Calculations on Sc on Hf's site next to a vacancy of O in HfZrO4 (Pc) (polar orthorhombic phase, Hf and Zr in alternate (001) planes, charge +1, on the O site with 2 Hf at 2.04 to 2.13 Å and 1 Zr at 2.17 Å, atom: Sc with 6 O at 2.07 to 2.26 Å, part of the defect) with PBEsol ΔSCF on r2SCAN geometries (remark: such values missed their lab check, which had only other elements) yield a core-level Sc 2p binding-energy shift (relative to Sc on Hf's site at charge -1) of 0.34 eV.

With r2SCAN+rVV10, we obtain for the reaction Al-O + H2 → Al-H + H-O of one molecule with one Al-O bond in HfAl2O5 with an amorphous structure (at one 1.73 Å bond picked for a low product, with the attacked Al bonded to 4 O, and the leaving O to 3 Al at angles of 116° and 125° to the bond) (remark: a learned potential made the glass; other bonds change too; the attacked bond doesn't fully break) a zero-point correction to the reaction energy (from the free gas and the empty glass) of 0.26 eV.

Calculations on the reaction Si3H8* → SiH3SiH2SiH2* + H* on Si-terminated IrSi(011) (axes b < a < c) precovered with 2.5 CH2CHCH2 per nm² (1.57 nm² cell) with RPBE//rev-vdW-DF2 (remark: the saddle has no imaginary mode on a rigid slab; the layer rearranges into a higher form than its reference, and a lower one may exist; any barrier to entering the layer is left out; the saddle is mainly another motion than the bond's breaking) yield an energy of the transition state relative to the gas-phase reactant of 1.18 eV.

With ωB97M-V//ωB97X-D3(BJ), we obtain for gas-phase HI activation by RuCl2(CO)2 through oxidative addition to yield RuHCl2I(CO)2 (remark: this method missed its lab check on activation energies; one step's saddle wasn't found in DFT) a transition-state enthalpy at 298 K (relative to the separated reactants, singlet path, step 1 of 2) of 50.9 kJ/mol.

With HSE06 on r2SCAN geometries, we obtain for a Ga atom (bonded to 5 O; to 4 O without the defect; 2.51 Å from the defect) at interstitial H (charge +1; as a hydroxyl; nearest metals Ga at 2.5 Å, Ga at 2.5 Å, Zn at 2.9 Å, In at 3.0 Å and In at 3.9 Å) in amorphous In-Ga-Zn oxide (In:Ga:Zn = 1:2:1) (remark: such values missed their lab check; a learned potential made the glass; the sign means little, as η is near 1) a quadrupole coupling C_Q of ⁷¹Ga of 21.2 MHz.

Calculations on Si(OEt)4 adsorbed on amorphous HfO2 with 6.7 F per nm² (coverage 0.84 per nm², intact) with r2SCAN+rVV10 (remark: one small patch, and a learned potential made the glass; the surface is metastable, as it has a lower form) yield a shortest bond from adsorbate O to surface Hf of 2.31 Å, a largest change in Si-O bond length on adsorption of 0.052 Å and a largest change in C-O bond length on adsorption of 0.050 Å.

With r2SCAN + T-matrix and Boltzmann transport, we obtain for interstitial C in 3C-GaP (charge +1, 1 unpaired electron, no free-carrier scattering, 1e20 defects/cm³) (remark: this method missed its lab check on dopants that give free carriers; the defect's scattering is probably a little low; leaves out scattering by the defect's spin or reorientation) a mean phonon-defect scattering rate from the force-constant change alone (0.5 THz) of 0.042 ns⁻¹, a mean phonon-defect scattering rate from the force-constant change alone (1 THz) of 0.82 ns⁻¹, a mean phonon-defect scattering rate from the force-constant change alone (1.5 THz) of 6.4 ns⁻¹, a mean phonon-defect scattering rate from the force-constant change alone (2 THz) of 46 ns⁻¹ and a mean phonon-defect scattering rate from the force-constant change alone (3 THz) of 62 ns⁻¹.

With DFT-HSE06, we obtain for the vacancy-Ge pair (V_O–Ge_Y) in cubic Y2O3 (Ia-3) (charge 0, spin 1/2, on the Y site with 6 O at a mean 2.28 Å, about C1 symmetry, nucleus: O with 4 Y at 2.21 to 2.35 Å, 3.86 Å from the atom with the most spin) (remark: this charge is never the stable one; the sign means little, as η is near 1) a quadrupole coupling eQVzz/h of ¹⁷O of 0.79 MHz and a field-gradient asymmetry η of 0.92.

With DFT-HSE06, we obtain for a Si dangling bond (backed by three C) with P in place of the Si near the interface of nitrided SiO2 on the polar faces of 4H-SiC (0.7 Å into the 4H-SiC from interface 1, the Si face, (0001), of 4H-SiC against nitrided SiO2) (remark: one site in one model; shallow levels aren't counted) a stable charge with the Fermi level at the VBM of 4H-SiC of 1 e and a stable charge with the Fermi level at the CBM of 4H-SiC of 0.00 e.

Calculations on a Cl atom (bonded to W; one of 3 alike) of intact adsorbed WCl5 on α-cristobalite SiO2 (101) with silanol number αOH = 4.9 nm⁻² (single silanols) (coverage 0.61 per nm²) with r2SCAN ΔSCF on r2SCAN+rVV10 geometries (remark: its lab check passed, but had no case like this; less sure, as electrons probably drifted into a level that the hole pulls down) yield a core-level Cl 2p3/2 binding energy (from the vacuum level of the adsorbate-free surface, calibrated to one measured line) of 204.64 eV.

Calculations on the aqueous conversion of [TeO2(H3SiO4)(OH)3]²⁻ (octahedral, singlet, ligand bound by 1 O, protonated at O ×3) to [TeO3(H3SiO4)(OH)]²⁻ (trigonal bipyramidal, singlet, ligand bound by 1 O, protonated at O ×3) (balanced by liquid water; ligand, in any protonation state: silicate) with r2SCAN-D4/SMD//B3LYP-D4 with no outer waters (remark: not checked against measurements) yield a standard Gibbs energy change at 25 °C of 14.4 kJ/mol.

Calculations on gaseous Ni(NMe2) (name: (dimethylamido)nickel) with G0W0@ωB97X-D3(BJ)//ωB97X-D3(BJ) (remark: not checked against measurements) yield a binding energy of occupied level 7 (counted from the highest, with levels of like energy grouped) of 9.0 eV, a binding energy of occupied level 8 (counted from the highest, with levels of like energy grouped) of 10.6 eV, a binding energy of occupied level 9 (counted from the highest, with levels of like energy grouped) of 11.3 eV, a binding energy of occupied level 10 (counted from the highest, with levels of like energy grouped) of 11.6 eV, a binding energy of occupied level 11 (counted from the highest, with levels of like energy grouped) of 12.6 eV and a binding energy of occupied level 12 (counted from the highest, with levels of like energy grouped) of 13.3 eV.